Calculated properties

## In2O3 with an amorphous structure, In atom (bonded to 6 O; to 5 O without the defect; 2.63 Å from the defect) at interstitial H (charge -1; as a hydroxyl; nearest metals In at 2.6 Å, In at 2.7 Å, In at 2.8 Å, In at 2.9 Å and In at 2.9 Å)
r²SCAN results
remark: not checked against measurements; a learned potential made the glass; it may ionize in a larger cell; metals trap two of the electrons, and in HSE06 such forms are almost never as stable as charge +1; includes a lasting rearrangement of the glass; without the cell's charged background, about 0.2 eV higher per unit of positive charge; with the core hole its sign may differ
In 1s binding energy shift without final-state effects, relative to the In average in the defect-free film: 0.24 eV
initial-state contribution to the In 1s binding energy shift, referenced to the same atom with no defect present: -0.03 eV

## amorphous SiOCN with 11% H (modelled as Si40O40N18C10H14), one CH4 molecule, at one cell's bottleneck, in a ring of 7 Si, 2 N and 5 O atoms, centred 1.83 Å from the nearest atom of the undisturbed glass, closest contact H to O 1.96 Å
r2SCAN+rVV10 results
remark: not checked against measurements; the glass is a bond-switching model
Ea for permeation (highest transition state on the easiest route through the glass vs. the free gas): 2.99 eV
Ea for diffusion (highest transition state on the easiest route through the glass vs. the most stable site): 3.37 eV
ΔE_ZPE for the barrier to permeation: 0.18 eV

## Ti5Si3 (space group P63/mcm), Si on Ti's site, site of multiplicity 6 and symmetry m2m
PBEsol + dilute-defect thermodynamics results
remark: not checked against measurements
apparent activation energy of defect formation at 300 °C in the perfectly stoichiometric compound: 4.06 eV
effective formation energy at 300 °C with 0.2 at.% excess Si: 1.74 eV
effective formation energy at 300 °C with 0.2 at.% excess Ti: 5.51 eV

## MgO, P(O), M_tot = 1 μ_B at q = 0, M_tot = 0 μ_B at q = -1
r²SCAN results
remark: such energies were too low in their lab check
Eem for electron capture at q = 0 (vertical, if radiative): 2.14 eV
Franck-Condon photoionization energy for electron release from charge -1: 4.22 eV
classical (Franck-Condon) emission energy for radiative hole capture at charge -1: 1.48 eV
vertical absorption energy for exciting a valence band electron to the defect at charge 0: 3.55 eV

## disordered RuO2 layer on Ru(0001), with 3.8 OH per nm² (a model of ruthenium's native oxide), reaction O-H* + SiMe3(NMe2) → O-SiMe3* + HNMe2 (SiMe3(NMe2) = (dimethylamino)trimethylsilane), 1.57 nm² cell
r2SCAN+rVV10 results
remark: this method missed its lab check on barriers; a structure isn't fully relaxed; its electronic state is in doubt; one patch of a glass that a learned potential made; other bonds change too
transition-state energy relative to the separated reactants: -0.66 eV

## [Ni(C6H4O2)2(H2O)2]²⁻(aq), octahedral, triplet, ligand bound by 4 phenolic O; ligand, in any protonation state: catecholate
ωB97M-V/SMD//B3LYP-D4 with no outer waters results
lowest Wiberg bond order from Ni to the ligand's phenolic O: 0.20
highest Wiberg bond order from Ni to the ligand's phenolic O: 0.23
smallest WBI between Ni and a coordinated water molecule: 0.08
largest Ni–water Wiberg bond order: 0.12

## amorphous-phase AlN, one Kr atom, guest at the saddle point, in the migration bottleneck of one glass model, centred 0.98 Å from the nearest atom before gas insertion, tightest contact Kr to Al 2.46 Å
r2SCAN+rVV10 results
remark: a learned potential made the glass; bonds of the glass change; a lower path may be missing
highest harmonic eigenfrequency of the guest with the glass immobilised: 240 cm-1
2nd highest guest harmonic frequency in the frozen-host approximation: 140 cm-1

## Ge(100)-(2×1) with coadsorbed OH and H (one pair per dimer, all OH along one edge of the dimer row), band of the Ge-O stretch of O bonded to Ge and Si (mixed with the Si-O stretch of O bonded to Ge and Si; one mode per cell) at the reacting site after the step O-H* + SiMe3(NMe2) → O-SiMe3* + HNMe2, in-plane cell area of 1.3 nm²
PBEsol results
remark: not checked against measurements; the product may have lower forms; rough, from few k-points
per-cell infrared absorption intensity summed over x and y in the surface plane: 83 km/mol